First-principles data

Formula; System; Functional; Density of states within about 0.2 eV of the Fermi energy [states/eV per atom]
NbRh₅; (100)-oriented film, ≈8 Å thick, Nb → Mo substitution at the outermost Nb sites; rev-vdW-DF2; 1.397